DFT results

SiHMe3 adsorbed on bare monoclinic ZrO2(-111), adsorbed as the whole molecule, 0.75 per square nanometre
functional: r2SCAN+rVV10
remark: not checked against measurements; at best metastable, as a reacted form is lower in r2SCAN+rVV10
adsorbate binding energy Eb (more negative = stronger binding): -0.87 eV